Computed values

Co2Pt, slab cut parallel to the (001) plane, roughly 11 Å in thickness, outermost Co sites occupied by Rh
functional: HISS
calculated band gap: 0.00 eV

Sc4CoCu3 (space group P4/mmm, tetragonal)
functional: HSE06 hybrid DFT
calculated band gap: 0.00 eV

YV2Al4 (space group I4/mmm, tetragonal), (101) facet, thickness t = 4.1 Å
functional: GGA-PBEsol
calculated band gap: 0.00 eV

HfSi2, (0001) film, about 11 Å thick
functional: r2SCAN meta-GGA
calculated band gap: 0.00 eV

W3NbMo2Pt2 (space group I212121, orthorhombic)
functional: GGA-PBEsol
calculated band gap: 0.00 eV

Ti2HfSnS8 (space group P-1, triclinic)
functional: rev-vdW-DF2
calculated band gap: 0.00 eV

Fr3IrF6 (space group Fm-3m)
functional: r²SCAN+D3(BJ)
calculated band gap: 2.80 eV

SrNi2ZnF8 (space group Cmmm)
functional: HSE06 hybrid DFT
calculated band gap: 5.88 eV